Compound & Symmetry & System & experiment & Functional & Remark & Result \\
\hline
K₃NiO₂ & P4₂/mnm & (100) facet, 6.0 Å film & - & PBEsol+DMFT & - & largest lasting moment of a d shell in the paramagnet 1.044 μB; largest instantaneous moment of a d shell 1.202 μB \\
BiSbSeTe₂ & Cm & - & - & rVV10 & - & bulk modulus 35 GPa \\
Ba₂MgP₂ & Ibam & S substitutional on P (SP), 1 in 12 & - & DFT (LDA) & doubtful: it includes the strain energy of another functional's geometry & substitution energy -1.32 eV \\
Pt₂Bi₃Te & P-3 & Br substitutional on Te (BrTe), 1 in 6 & - & DFT-HSE06 & - & substitution energy 0.90 eV \\
β-InSe & P63/mmc & - & - & r2SCAN+rVV10 & - & volume 29.6 Å³/atom \\
NbIrNi₄ & F-43m & neutral Ir vacancy (VIr), 24-atom cell & - & DFT-r2SCAN & - & density of states within about 0.4 eV of the Fermi level 0.998 states/eV per atom \\
B2 VRu & Pm-3m & Mo substituting for Ru, 1 in 16 & - & optB88-vdW & doubtful: it includes the strain energy of another functional's geometry & substitution energy -0.54 eV \\
Au3Ag7Al & P3 & neutral Au vacancy, 33-atom cell & - & DFT-r2SCAN & - & density of states within about 0.4 eV of the Fermi level 0.276 states/eV per atom \\
CsRbK4Br6 & C2/m & - & - & DFT-r2SCAN & - & formation energy -2.08 eV/atom \\
LaRhPdSbAs & - & film, in (100) orientation,, about 9 Å thick (on the ordered crystal's own axes), with Ir for the outermost Rh & - & DFT-r2SCAN & - & density of states within about 0.2 eV of the Fermi level 0.507 states/eV per atom \\
MgO & Fm-3m & Na substituting for Mg, 1 in 16 & - & DFT-PBEsol & - & substitution energy 4.65 eV \\
Ba₃TaSn₂O₉ & P2/m & neutral O vacancy (VO) (site 1 of 4), 30-atom cell, from the pure elements & - & DFT-HSE06 & doubtful: it includes the strain energy of another functional's geometry & formation energy 1.83 eV \\
Au₈CuSn₂ & Immm & - & - & r2SCAN+D3(BJ)-ATM & - & density of states within about 0.4 eV of the Fermi level 0.295 states/eV per atom \\
MgNi2O4 & Cmcm & Co substituting for Ni, 1 in 12 & - & r2SCAN+rVV10 & - & density of states within about 0.4 eV of the Fermi level 0.193 states/eV per atom; spin polarisation near the Fermi level 86.28 %; net spin moment of the cell 11 μB; largest spin moment on one atom 1.090 μB \\
tetragonal scheelite BiVO₄ & - & (101) facet, 14.0 Å film & - & DFT (LDA) & - & electron affinity 4.02 eV \\
Cs₃CoH₆ & Fm-3m & - & - & SevenNet-0+D3(BJ) (machine-learned potential) & - & formation energy -0.27 eV/atom \\
FeCoPtNi & I-4m2 & - & - & DFT-r2SCAN & - & formation energy -0.17 eV/atom \\
Ag₃In & P6₃/mmc & (10-10) facet, 10.2 Å film & - & PBEsol+D3(BJ) & doubtful: it includes the strain energy of another functional's geometry & surface energy 1.44 J/m2 \\
Zr₄PtCu & - & film, in (100) orientation,, about 10 Å thick, with Hf for the outermost Zr & - & MS-B86bl & - & work function 3.32 eV \\
BaLaPd₂Ga₂ & P-3m1 & (11-20) facet, 6.8 Å film & - & DFT-HSE06 & - & work function 2.86 eV \\
HfMoO₄ & I4₁/amd & - & - & DD-RSH-CAM & - & computed widest gap near the Fermi level 4.062 eV; computed gap between filled and empty levels 4.062 eV; largest spin moment on one atom 1.493 μB \\
Pt5Ni & - & (010) film, about 12 Å thick & - & optB86b-vdW & - & net magnetic moment 0.23 μB/atom \\
Sc₄TiAs₅ & - & film, in (100) orientation,, about 8 Å thick ({310} on the underlying cubic axes) & - & DFT-HSE06 & - & density of states within about 0.2 eV of the Fermi level 0.315 states/eV per atom \\
Sc₂C & P-3m1 & Pb substitutional on Sc (PbSc), 1 in 18 & - & DFT-HSE06 & - & substitution energy 1.90 eV \\
Cr₃As & Pm-3n & - & - & PBEsol+DMFT & - & largest lasting moment of a d shell in the paramagnet 0.223 μB; largest instantaneous moment of a d shell 1.972 μB \\
CaIr2B2 & Fddd & (010) surface, 6.9 Å film & - & r2SCAN+SOC & - & work function 4.40 eV \\
Ag₄HgGe₂S₇ & Cc & - & - & DFT (LDA) & - & formation energy -0.32 eV/atom \\
Hf₂TiRh₃ & P4/mmm & - & - & optB88-vdW & - & computed band gap 0.00 eV \\
BaZrO₃ & I4/mcm & Re substitutional on Zr (ReZr), 1 in 6 & undoped BaZrO3 (cubic perovskite, Pm-3m): band gap = 5.3 eV & DFT-r2SCAN & - & computed widest gap near the Fermi level 0.912 eV; computed gap between filled and empty levels 0.562 eV \\
BaScSi & P4/nmm & (100) facet, 9.5 Å film & - & TM & doubtful: it includes the strain energy of another functional's geometry & surface energy 0.99 J/m2 \\
RuO₂ & Pa-3 & Br substitutional on O (BrO), 1 in 16 & - & SevenNet-0 (machine-learned potential) & - & substitution energy 3.88 eV \\
Pd₈CuGe₂ & Immm & (001) facet, 11.5 Å film & - & DFT-r2SCAN & - & mean distance to the nearest neighbour 2.545 Å; distance between the film's outermost nuclei 9.844 Å; shortest distance between two atoms 2.471 Å \\